- 3C-carborundum (F-43m), Sb_Si, 1 in 16: DFT-PBE (remark: doubtful) total magnetization of the cell 0.354 Bohr magnetons, maximum site-projected spin moment 0.009 Bohr magnetons
- Ga4PAs2Sb (I-4), Sn_Sb, 1 in 4: DFT-r2SCAN (remark: doubtful) total magnetization of the cell 0.260 Bohr magnetons, maximum site-projected spin moment 0.065 Bohr magnetons
- zinc tin trioxide (R32), Ag_Zn, 12.5% Ag: PBE+D3(BJ) total magnetization of the cell 1.058 Bohr magnetons, maximum site-projected spin moment 0.418 Bohr magnetons
- Ge6Si (C2/m), neutral V_Ge (site 2 of 6), 42-atom cell: DFT-PBE (remark: doubtful: the moment doesn't fit the electron count, so bands are partly filled on this k-mesh) total magnetization of the cell 0.510 Bohr magnetons, maximum site-projected spin moment 0.069 Bohr magnetons
- Ca4Sb2Se (P-6m2), Sn_Sb, 12.5% Sn: PBE+D3 total magnetization of the cell 1 Bohr magnetons, maximum site-projected spin moment 0.291 Bohr magnetons
- SnGeO4 (Pnc2), neutral Sn vacancy, 24-atom cell: DFT-PBE total magnetization of the cell 4 Bohr magnetons, maximum site-projected spin moment 0.461 Bohr magnetons
- barium strontium niobium oxide Ba3SrNb2O9 (P-3m1), K_Ba (12-fold site), 1 in 6: WC (remark: doubtful: the moment doesn't fit the electron count, so bands are partly filled on this k-mesh) total magnetization of the cell 0.854 Bohr magnetons, maximum site-projected spin moment 0.120 Bohr magnetons
- tetragonal BiOBr (P4/nmm), neutral Bi vacancy, 24-atom cell: DFT (LDA) (remark: doubtful) total magnetization of the cell 0.002 Bohr magnetons, maximum site-projected spin moment 0.000 Bohr magnetons
- Ge2N2O (Cm), neutral V_N, 30-atom cell: DFT-PBE total magnetization of the cell 1 Bohr magnetons, maximum site-projected spin moment 0.110 Bohr magnetons
- In2Ga3AlN6 (P3m1), neutral Ga vacancy (site 1 of 3), 36-atom cell: r2SCAN+D4 (remark: doubtful: the moment doesn't fit the electron count, so bands are partly filled on this k-mesh) total magnetization of the cell 2.75 Bohr magnetons, maximum site-projected spin moment 0.598 Bohr magnetons
- Mg2SnGeO6 (R3), neutral V_Ge, 40-atom cell: DFT-PBEsol total magnetization of the cell 4.001 Bohr magnetons, maximum site-projected spin moment 0.462 Bohr magnetons
- gallium aluminum nitride Ga2AlN3 (P3m1), neutral V_Ga (site 1 of 4), 48-atom cell: PBEsol+D3(BJ) (remark: doubtful) total magnetization of the cell 2.993 Bohr magnetons
- rock-salt SrO (Fm-3m), neutral Sr vacancy, 32-atom cell: DFT-PBEsol total magnetization of the cell 2 Bohr magnetons, maximum site-projected spin moment 0.234 Bohr magnetons
- Hf2ZrS3Se3 (P3m1), V substituting for Zr, 1 in 4: PBE+D3(BJ) total magnetization of the cell 1.078 Bohr magnetons, maximum site-projected spin moment 1.142 Bohr magnetons
- InGa4AlN6 (Cm), neutral Ga vacancy (site 4 of 4), 36-atom cell: DFT (LDA) (remark: doubtful: the moment doesn't fit the electron count, so bands are partly filled on this k-mesh) total magnetization of the cell 1.222 Bohr magnetons, maximum site-projected spin moment 0.372 Bohr magnetons
- gallium aluminum phosphide GaAl6P7 (Cm), Ti_Al (site 3 of 6), 1 in 18: DFT-PBEsol total magnetization of the cell 1 Bohr magnetons, maximum site-projected spin moment 0.622 Bohr magnetons
- GaSe (P-6m2), neutral F interstitial, 32-atom cell: PBE+D3(BJ) (remark: doubtful) total magnetization of the cell 0.205 Bohr magnetons, maximum site-projected spin moment 0.016 Bohr magnetons
- skutterudite cobalt triarsenide (Im-3), neutral V_As, 32-atom cell: DFT-PBE (remark: doubtful: the moment doesn't fit the electron count, so bands are partly filled on this k-mesh) total magnetization of the cell 0.556 Bohr magnetons, maximum site-projected spin moment 0.192 Bohr magnetons
- magnesium zinc oxide MgZn2O3 (Pmm2), neutral V_Zn (site 1 of 3), 24-atom cell: PBEsol+U+D3(BJ) total magnetization of the cell 2 Bohr magnetons, maximum site-projected spin moment 0.361 Bohr magnetons
- Ba2SrTi3O9 (Pm), N substituting for O (site 1 of 9), 11.1% N: SCAN total magnetization of the cell 1 Bohr magnetons, maximum site-projected spin moment 0.573 Bohr magnetons
- rutile MgF2 (P42/mnm), Ag substituting for Mg, under +1.5% of biaxial strain in the (001) plane, 1 in 8: DFT-PBE total magnetization of the cell 1 Bohr magnetons, maximum site-projected spin moment 0.589 Bohr magnetons
- Rb2SnBr3Cl3 (Fmm2), neutral Cl_i, 36-atom cell: DFT-r2SCAN total magnetization of the cell 1 Bohr magnetons, maximum site-projected spin moment 0.471 Bohr magnetons
- cubic strontium zirconium trioxide, N_O, 4.17% N: optB88-vdW total magnetization of the cell 1 Bohr magnetons, maximum site-projected spin moment 0.398 Bohr magnetons
- ZrRuO4 (Cmmm), Bi substituting for Ru, 1 in 4: DFT-PBE (remark: doubtful: the moment doesn't fit the electron count, so bands are partly filled on this k-mesh) total magnetization of the cell 1.69 Bohr magnetons, maximum site-projected spin moment 1.038 Bohr magnetons